First-principles data

When Y2NbIr4Ga3 (P-4m2) is calculated with DFT (r2SCAN), the electronic density of states N(EF) with SO coupling is 0.61 per eV per atom.
We ran r²SCAN+rVV10 on tetragonal Ag2AuAsSe4 (I-4) and found that its electronic density of states N(EF) with SO coupling is 0.006 per eV per atom.
When hexagonal FePt2 (P-62m) is calculated with DFT (r2SCAN), the electronic density of states N(EF) with SO coupling is 0.59 per eV per atom and the E_coh (SOC) is 5.21 eV/atom.
When orthorhombic In3Sn5 (Pmmm) is calculated with DFT (r2SCAN), the electronic density of states N(EF) with SO coupling is 0.49 per eV per atom.
When orthorhombic Cr2IrAl2B2 (Cmmm) is calculated with DFT (r2SCAN), the electronic density of states N(EF) with SO coupling is 0.27 per eV per atom and the E_coh (SOC) is 5.29 eV/atom.
We ran DFT (r2SCAN) on tetragonal Sc5Ni4Au (P4/mmm) and found that its electronic density of states N(EF) with SO coupling is 0.73 per eV per atom.
When tetragonal La2Ir4AgGe3 (P-4m2) is calculated with DFT (r2SCAN), the electronic density of states N(EF) with SO coupling is 0.49 per eV per atom.
We ran DFT (r2SCAN) on Zr3AuO (Cmcm) and found that its electronic density of states N(EF) with SO coupling is 0.63 per eV per atom.
We ran DFT (r2SCAN) on monoclinic Ca8MgPt2 (C2/m) and found that its electronic density of states N(EF) with SO coupling is 0.78 per eV per atom and its E_coh (SOC) is 3.04 eV/atom.
When triclinic Cu4Au3Zn2 (P-1) is calculated with DFT (r2SCAN), the electronic density of states N(EF) with SO coupling is 0.28 per eV per atom.
We ran r²SCAN+rVV10 on monoclinic Cs3KPu2Br9 (C2/m) and found that its electronic density of states N(EF) with SO coupling is 0.45 per eV per atom.
We ran DFT (r2SCAN) on cubic La21Co8Sn7C12 (Fm-3m) and found that its electronic density of states N(EF) with SO coupling is 0.52 per eV per atom.